Calculated properties

Q: What does PBEsol on HSE06 geometries give for a defect pair of a Na-for-Mg substitution and a Ti-for-Mg substitution in periclase (MgO) (-1 charge state, total spin 1, close to C2v)?
A: The net spin on all the Mg atoms is 0.11 electrons, the net spin on all the Na atoms is 0.01 electrons, the net spin on all the O atoms is 0.30 electrons and the net spin on all the Ti atoms is 1.59 electrons.